{"compound": "amorphous HfO₂ with 6.7×10¹⁴ OH/cm²", "system": "reaction Hf(NO3)4 → Hf(NO3)3* + NO3* at a full inhibitor layer of acetic acid (bound by AcOH + OH* → C2H3O2* + H2O; 6.7 per nm²), less one molecule per cell,, 1.19 nm² slab cell, gas phase at 10 Pa", "method": "transition-state theory on r2SCAN+rVV10", "remark": "not checked against measurements; an unconfirmed saddle; one patch of a glass that a learned potential made; with estimated vibrations", "log₁₀ of the Arrhenius prefactor for the surface reaction starting from the adsorbed state, in s⁻¹, at 250 °C": 13.8, "log10 of the first-order rate constant for reaction of the adsorbed species, in s⁻¹, at 250 °C": -3.0}